At the LDA level, As2P2Pd2Sr in Immm, orthorhombic shows an electronic density of states near the Fermi level (within about 0.4 eV) of 0.294 states/eV per atom.
At the r²SCAN level, Al substituting for Pt in Sc3Ru2Pt in P-3m1 (1 in 6) shows an electronic density of states near the Fermi level (within about 0.4 eV) of 0.379 states/eV per atom.
According to LAK, V_Mg⁰ (site 5 of 5) in CaHfMg14 in P4/mmm, tetragonal (32-atom cell) has an electronic density of states near the Fermi level (within about 0.4 eV) of 0.516 states/eV per atom.
According to PBEsol, ordered Ta0.75Nb0.25Ru3 in Im-3m, cubic has an electronic density of states near the Fermi level (within about 0.4 eV) of 1.096 states/eV per atom, a Hill shear modulus of 146.7 GPa, an aggregate Young's modulus Y (VRH) of 378.9 GPa, a maximum zone-centre vibrational frequency of the computational cell of 211.9 cm^-1, an excess enthalpy over a mechanical mixture of Pm-3m NbRu3 and Pm-3m TaRu3 of -0.410 meV/atom and an isotropic Poisson ratio (VRH) of 0.292.
According to r2SCAN+SOC, Zn_Al in AlCu7 in Fm-3m, cubic (1 in 4) has an electronic density of states near the Fermi level (within about 0.4 eV) of 0.279 states/eV per atom.
At the PBEsol level, I substituting for Te (next to 3 Ge and 3 Sc) in a sheet of ScGeTe3 (1 in 12) shows an electronic density of states near the Fermi level (within about 0.4 eV) of 0.400 states/eV per atom.
According to optB88-vdW, Ag_Pd in CaGe2Pd4 in P42/mnm, tetragonal (1 in 16) has an electronic density of states near the Fermi level (within about 0.4 eV) of 0.457 states/eV per atom.
At the HSE06 level, V_Si⁰ (site 8 of 9) in GeSi9Sn4 in Cm, monoclinic (42-atom cell) (remark: doubtful: a label or description may not fit the structure that was computed) shows an electronic density of states near the Fermi level (within about 0.4 eV) of 0.130 states/eV per atom.